Computed values

At the transition-state theory on rev-vdW-DF2//r²SCAN+rVV10 (no better than guessing on published processes) level, the initial uptake of tricarbonyl(2,3-dimethylbutadiene)ruthenium after the inhibitor butanethiol (100 Pa; a full layer wherever it stays) on bare TiN(100) substrate compared with an amorphous Si3N4 substrate exposing 4.3 NH2 and 4.3 NH sites per nm² (partial pressure of the precursor: 10 Pa) (remark: this method missed its lab check on sticking probabilities; first steps on ideal surfaces, not a film's selectivity; one patch of a glass that a learned potential made; the slab has a lower form; this approach missed its lab check on selectivity; uptake on TiN(100) may be too low) shows a log10(rate on TiN(100) / rate on Si3N4) at 150 °C of -51.3, a log10(rate on TiN(100) / rate on Si3N4) at 250 °C of -42.1 and a log10(rate on TiN(100) / rate on Si3N4) at 350 °C of -35.8.